{"formula": "Tl6SiGeF14", "sg": "Cmmm", "case": "-1.2% biaxial strain in the (100) plane", "xc": "PBEsol", "remark": "doubtful", "mean electron mass [electron masses]": 0.48}
{"formula": "CdZnS₂", "sg": "P3m1", "case": "+4.5% biaxial strain in the (0001) plane, other dimensions held", "xc": "PBE", "mean electron mass [electron masses]": 0.13}